- monoclinic Zn2Sn3CdO6 (space group Cm, no. 8), neutral O_i, 24-atom supercell: r²SCAN+D3(BJ) largest host-atom relaxation distance 0.441 Å
- 2H-niobium(IV) selenide, I_Se, 1 of 16 replaced: LDA (remark: doubtful: it includes the strain energy of another functional's geometry) substitution energy -0.43 eV
- tetragonal PdNb2Si2 (space group P4/mbm, no. 127), (100) surface, 19.1-Å-thick slab: PBEsol work function 3.89 eV
- monoclinic Cd6Mg2S3Se5 (space group Cm, no. 8), Au_Mg (site 1 of 2), 1 of 4 replaced: r²SCAN+D3(BJ)-ATM (remark: doubtful: the moment doesn't fit the electron count, so bands are partly filled on this k-mesh) net spin magnetic moment per cell 0.831 Bohr magnetons, largest on-site spin moment 0.204 Bohr magnetons
- orthorhombic Ti2HfSiO8 (space group Cmm2, no. 35): MACE-MPA-0 (machine-learned potential) lowest zone-center optical phonon frequency (negative if imaginary) -70.55 cm-1
- triclinic AgRb2PS4 (space group P-1, no. 2), neutral V_S (site 2 of 4), supercell size: 32 atoms, reference: pure elements: optB88-vdW (remark: doubtful: it includes the strain energy of another functional's geometry) formation energy 1.81 eV
- V2Ir3Zn (space group P4/mmm), Al substituting for Zn, 1 in 4: rev-vdW-DF2 (remark: doubtful: it includes the strain energy of another functional's geometry) substitution energy -1.23 eV
- trigonal Hf6CN2 (space group P-31m, no. 162), (11-20) surface, 11.1-Å-thick slab: HISS (remark: doubtful: it includes the strain energy of another functional's geometry) surface energy σ 2.77 J/m2